Simulation summary

elpasolite Cs2NaLaCl6 [Fm-3m] was studied in r2SCAN0, where its magnetic moment equals 0.00 μB per atom.
samarium nickel oxide [Pnma] was studied in PBE (remark: 4f moments left out), where its magnetic moment equals 0.19 μB per atom.
Within r2SCAN, ZrCuAl2 [R-3m] is found to have a magnetic moment of 0.00 μB per atom.
Within r2SCAN+rVV10, bismuth orthoborate [C2] is found to have a magnetic moment of 0.00 μB per atom.
Within r2SCAN+rVV10, potassium hydrogen disilicate [P2_12_12_1] is found to have a magnetic moment of 0.00 μB per atom.
KPd4S8 [P-1] was studied in r2SCAN, where its magnetic moment equals 0.00 μB per atom.
Within r2SCAN+rVV10, Tl4HgTeSe2 [Ibam] is found to have a magnetic moment of 0.00 μB per atom.
Within r2SCAN+rVV10, PbMn2O3(CO3) [R3] (remark: the magnetic order is undecided) is found to have a magnetic moment of 0.30 μB per atom.